Computed values

compound, space group, case, functional, remark, result
"Ru (0001), bare", -, "inhibitor layer of CF3C2H4SH (bound by CF3C2H4SH → C3H4SF3* + ½ H2), simulation cell cross-section 1.57 nm²", RPBE//r²SCAN+rVV10, r2SCAN+rVV10 missed its lab check on layers' densities and losses, stepwise reaction energy per added molecule for a coverage increase from 3.8 to 4.4 molecules/nm² -0.44 eV; stepwise reaction energy per added molecule for a coverage increase from 4.4 to 5.1 molecules/nm² 0.52 eV; stepwise reaction energy per added molecule for a coverage increase from 5.1 to 5.7 molecules/nm² 0.69 eV; stepwise reaction energy per added molecule for a coverage increase from 5.7 to 6.3 molecules/nm² 5.38 eV
monoclinic HfO2, P21/c, "W on Hf's site, charge +2, atom: O with 1 W at 1.87 Å and 2 Hf at 2.20 to 2.26 Å, 1.9 Å from the defect", PBEsol ΔSCF on r²SCAN geometries, such values missed their lab check, ΔE_B(O 1s) relative to the same site in the perfect lattice 1.28 eV; O 1s binding energy minus its site-averaged value in the defect-free lattice 1.04 eV
SiCl₂CH₃ on the Ni/Si-terminated (111) surface of NiSi, -, -, optB88-vdW//rev-vdW-DF2, the same calculation in rev-vdW-DF2 missed its lab check, "formation energy referenced to gas-phase CH₄, SiH₄, HCl and H₂ -2.75 eV"
amorphous Al2O3 with 7.2 OH per nm², -, "reaction [C6H5O]* + MoCl5 → Cl* + [C6H5O]MoCl4 at a full inhibitor layer of phenol (bound by phenol + OH* → C6H5O* + H2O; 3.6 per nm²), 1.11 nm² cell, gas at 10 Pa", transition-state theory on HSE06-D3(BJ)//r²SCAN+rVV10, "not checked against measurements; from a constrained structure, not a true saddle; its electronic state is in doubt; one patch of a glass that a learned potential made; the constraint may raise the top; the products lie above the transition state; the slab has a lower form; with estimated vibrations", "log10(r_net / s⁻¹) per site at 250 °C, competing reactions neglected -5.5; log10(r_net / s⁻¹) per site at 400 °C, competing reactions neglected -4.8; log10(r_net / s⁻¹) per site at 550 °C, competing reactions neglected -4.4"
the reaction SiClOC(CH3)(CHC(CH3)(O))* → SiOC(CH3)(CHC(CH3)(O))* + Cl* on Si-terminated MnP-type RhSi(011) (axes b < a < c), -, -, optB88-vdW//rev-vdW-DF2, not checked against measurements, "surface reaction energy ΔE, each adsorbate in its own cell 0.43 eV"
gaseous ScH(NHMe)2, -, name: hydridobis(methylamido)scandium, ωB97X-D3(BJ), -, zero-point energy E_ZP 3.040 eV
scission of SiHN(CH₃)₂* into SiN(CH₃)₂* and H* on the (100) face of the δ phase of Ni₂Si terminated by Ni (axes b < a < c), -, -, RPBE//rev-vdW-DF2, -, transition-state energy relative to the adsorbed reactant 0.22 eV
rock-salt MgO, -, "N–B complex (N_{O}–B_{Mg}), lowest-energy structure taken separately for each charge", DD-r²SCAN, not checked against measurements, "(0/-2) thermodynamic transition level above the valence band edge 7.52 eV; pressure coefficient of the (0/-2) charge transition level with respect to the valence band edge 40 meV/GPa; d(E_C − E_T)/dp, 0/-2 level 25 meV/GPa"
gas-phase reaction Al(CH3)ClI → Al(CH3)I + Cl, -, -, r²SCAN-D4//PBE0-D3(BJ), not checked against measurements, reaction enthalpy Δ_rH at T = 298 K 481.3 kJ/mol
cubic In₂O₃, -, "N atom occupying an O lattice site, charge 0, spin 1/2, about C1 symmetry, nucleus: N with 4 In at 2.13 to 2.48 Å, part of the defect and with the most spin", HSE06 hybrid DFT, -, ¹⁴N Fermi contact hyperfine constant 23.2 MHz; ¹⁴N dipolar HFCC A_dip (A∥ = A_iso + 2A_dip) 36.5 MHz; e²Qq/h (¹⁴N) 5.35 MHz; EFG asymmetry parameter η 0.04; net spin within the atom's Voronoi cell 0.835 electrons; s-orbital spin population in the atom's PAW sphere 0.019 electrons
single Cs atom on freestanding pristine graphene, -, at its final position after adsorption, r²SCAN+rVV10, this method missed its lab check, out-of-plane distance from the centre plane of the sheet 2.89 angstrom
Si2N2O, Cmc21, "Al on Si's site, net spin 1 μB at charge 0 and 0 μB at charge -1", HISS, such values missed their lab check, "E_rel (q = 0, from the q = -1 geometry) 1.04 eV; Huang-Rhys parameter for charge state 0, from the relaxed geometry of charge state -1 14; effective phonon energy ħΩ in charge state 0, along the 0/-1 configuration coordinate 63 meV; E_rel (q = -1, from the q = 0 geometry) 1.24 eV; Huang-Rhys parameter for charge state -1, from the relaxed geometry of charge state 0 16; effective phonon energy ħΩ in charge state -1, along the 0/-1 configuration coordinate 72 meV"
W(110) with its terrace covered by 5.3 Cl per nm², -, "etch step *WCl3 + *Cl → WCl4(g) (the W is an adatom, and takes Cl from the terrace), 1.13 nm^2 surface supercell", r²SCAN+rVV10, -, atomic charge of the reacting Cl atom at the transition state from Bader analysis -0.61 e
a free-standing (100) film of 6 cation layers cut from brookite (Pbca) TiO2, -, "indexed on a 9.2 × 5.4 × 5.1 Å cell, with 1 HCl taken up on each face per 28 Å² cell", one-shot HSE06 on r²SCAN+rVV10 orbitals and geometries, not checked against measurements; sensitive to the arrangement of H; one-shot gaps come out too wide in this compound; the k-mesh can miss a band edge, "mean electron affinity χ of the two faces, referenced to the bulk conduction band minimum 4.94 eV"
SiH₃(ads) on Mo(110), -, cell cross-section 1.12 nm^2, r²SCAN+rVV10//rev-vdW-DF2, -, "adlayer formation energy per adsorbate at 0.9/nm², with gaseous SiH₄ and H₂ as reference states -2.36 eV; adlayer formation energy per adsorbate at 1.8/nm², with gaseous SiH₄ and H₂ as reference states -2.48 eV; adlayer formation energy per adsorbate at 2.7/nm², with gaseous SiH₄ and H₂ as reference states -2.43 eV"
"Ar–Xe pair (neutral atoms, isolated)", -, "lowest state found, impact parameter b = 0, vs. E_cm", scalar-relativistic ωB97M-V, the same calculation in r2SCAN missed its lab check on noble gases' repulsion below 80 eV, classical turning point at 1 eV 2.704 angstrom; classical turning point at 3 eV 2.367 angstrom; classical turning point at 10 eV 1.962 angstrom; classical turning point at 30 eV 1.567 angstrom; classical turning point at 100 eV 1.188 angstrom; classical turning point at 300 eV 0.874 angstrom